Simulation summary

clean β-Ga2O3(010) slab, surface Ga atom (bonded to 3 O, and to O of the adsorbate; 0.1 Å below the adsorbate-free surface's top heavy atom) beside intact adsorbed EtOH, coverage 0.73 per nm² by r2SCAN+rVV10 (remark: the surface is metastable, as it has a lower form) => d_min(Ga–O) 1.77 Å, maximum Ga–O bond length 1.86 Å, interatomic distance of the Ga-O bond (substrate to adsorbate) 1.94 Å